First-principles data

- orthorhombic Si2Ti (Fddd), interstitial C, most favorable C site, 4-fold coordinated by Si, μ_C = μ(diamond): r²SCAN+rVV10 on rescaled r²SCAN geometries (remark: not checked against measurements) solution energy (without zero-point energy) 1.98 eV
- a-InGaZnO4 model prepared by cooling at 3 K/ps, In atom (bonded to 5 O at 2.05 to 2.33 Å), sample 2, generated by quenching, no defect introduced: r²SCAN (remark: such values missed their lab check, which had only other elements; a learned potential made the glass) quadrupole coupling C_Q of ¹¹⁵In -183 MHz, field-gradient asymmetry η 0.85
- amorphous SiO2 surface with an OH density of 4.1 nm⁻², tricarbonyl(trimethylenemethane)ruthenium adsorbed on a full inhibitor layer of methanesulfonic acid (bound by MeSO3H + OH* → CH3SO3* + H2O; 3.4 per nm²), A = 1.45 nm² per cell: transition-state theory on r²SCAN+rVV10 (remark: not checked against measurements; one patch of a glass that a learned potential made; the slab has a lower form; with estimated vibrations) Arrhenius activation energy of molecular desorption (250 °C) 0.56 eV, log10 of the prefactor of molecular desorption in s⁻¹ (250 °C) 17.6, log10 of the rate constant of molecular desorption in s⁻¹ (150 °C) 10.9, log10 of the rate constant of molecular desorption in s⁻¹ (250 °C) 12.2, log10 of the rate constant of molecular desorption in s⁻¹ (350 °C) 13.0
- monoclinic O3W (P21/c), Ga atom occupying a W lattice site: DD-RSH-CAM (remark: this charge state isn't settled) distance from the Ga atom to its nearest neighbour, O (charge -3) 1.88 Å, displacement of the Ga atom from the lattice site (charge -3) 0.08 Å
- CHOH* dissociation to CH* + OH* on β-Mo2N(001) (Mo/N termination): r²SCAN+rVV10//rev-vdW-DF2 (remark: not checked against measurements; the program warned about an electronic state) reaction energy (each species adsorbed separately) -1.75 eV
- reaction RuOCl3(g) + e⁻ → RuCl3⁺(g) + O(g) + 2e⁻: ωB97M-V//ωB97X-D3(BJ) (remark: not checked against measurements) thermochemical threshold energy at 0 K 13.60 eV
- amorphous In-Ga-Zn oxide (In:Ga:Zn = 10:1:1), In atom (bonded to 6 O at 2.09 to 2.42 Å), defect-free, quenched sample 1: LAK on r²SCAN geometries (remark: such values missed their lab check, which had only other elements; a learned potential made the glass) quadrupole coupling C_Q of ¹¹⁵In 115 MHz
- bare α-Al2O3(0001), reaction Al* + SiCl4(g) → [1 Si in Al's place, with 1 Cl adsorbed]* + AlCl3(g) at a top Al atom (originally bonded to 3 O), 1.37 nm² cell: RPBE//r²SCAN+rVV10 (remark: not checked against measurements) reaction energy of the conversion -1.67 eV